First-principles data

compound & symmetry & functional & density of states within about 0.2 eV of the Fermi level [states/eV per atom] \\
\hline
Sc$_4$RhPt$_2$Pd & No. 166 & DFT-r2SCAN & 0.535 \\
ZnMoO$_3$ & No. 161 & mTASK & 0.491 \\